Simulation summary

Calculations on the band of the bend of OH bonded to Hf and Si (one mode per cell) at the reacting site after the step La-O-H* + HfCl4 → La-O-HfCl3* + HCl (earlier: LaCp3 binds at O-H and loses Cp as CpH, then H2O replaces the grafted group's Cp with OH, releasing CpH (twice)) on (101) surface of α-cristobalite SiO2 with 4.9 Q³ silanols/nm² (1.6 nm² surface cell) with rev-vdW-DF2 (remark: not checked against measurements; the product may have lower forms) yield an out-of-plane IR intensity per cell of 130 km/mol.
Calculations on the band of the Si-H stretch of SiH bonded to three Si (4 modes per cell) beside the reacting site before the step BCl3(g) → BCl2* + Cl* (at two bonded surface atoms (bare Si and bare Si)) on Si(110) covered with hydrogen except at the reacting site (1.3 nm² surface cell) with r2SCAN+rVV10 (remark: not checked against measurements) yield an out-of-plane IR intensity per cell of 38 km/mol.
Calculations on the band of the antisymmetric Mo-N stretch of N bonded to C and three Mo (the lower in wavenumber of 2 such; one mode per cell) at the reacting site after the step NMe2* → NMe* + CH3* (earlier: NMe2 is adsorbed alone) on bare (110)-oriented Mo (1.1 nm² surface cell) with r2SCAN+rVV10 (remark: not checked against measurements; the product may have lower forms) yield an out-of-plane IR intensity per cell of 0.0 km/mol.
With r2SCAN+rVV10, we obtain for the band of the rock of NH2 bonded to two Rh (2 modes per cell) at the reacting site after the step N2H4 → NH2* + NH2* (N2H4 dissociates at its N-N bond) on bare (111)-oriented Rh (1.0 nm² surface cell) (remark: not checked against measurements; the product may have lower forms) an out-of-plane IR intensity per cell of 0.0 km/mol.
With PBEsol, we obtain for the band of the bend of OH bonded to two Zn (the higher in wavenumber of 2 such; one mode per cell) at the reacting site before the step O-H* + O-ZnEt* → (O)2Zn* + C2H6 (earlier: ZnEt2 binds at O-H and loses Et as C2H6) on InGaZnO4 (amorphous, surface OH: 6.9 nm⁻²) (1.2 nm² surface cell) (remark: not checked against measurements; one small patch, and a learned potential made the glass) an out-of-plane IR intensity per cell of 0.2 km/mol.
Calculations on the band of the C-C stretch of CH bonded to two C and Ru (mixed with the bend of CH bonded to two C and Ru; the highest in wavenumber of 3 such; 2 modes per cell) at the reacting site before the step C5H5* → C5H4* + H* (earlier: Cp is adsorbed alone) on bare (0001)-oriented Ru (1.0 nm² surface cell) with r2SCAN+rVV10 (remark: not checked against measurements) yield an out-of-plane IR intensity per cell of 0.0 km/mol.
Calculations on the band of the antisymmetric Si-N stretch of NH bonded to two Si (3 modes per cell) at the reacting site before the step N-H* + HfI4 → N-HfI3* + HI on β-Si3N4(0001) with 6.0 NH2 and 6.0 NH per nm² (1.5 nm² cell) with PBEsol (remark: not checked against measurements; less sure, as it couples to atoms that were held) yield an out-of-plane IR intensity per cell of 8.6 km/mol.
With r2SCAN+rVV10, we obtain for the band of the rock of CH3 bonded to N (mixed with the antisymmetric N-C stretch of CH3 bonded to N; the 2nd highest in wavenumber of 3 such; 6 modes per cell) at the reacting site after the step Ti(NMe2)4 → Ti(NMe2)3* + NMe2* on bare (111)-oriented Ir (1.0 nm² surface cell) (remark: not checked against measurements; the product may have lower forms) an out-of-plane IR intensity per cell of 0.7 km/mol.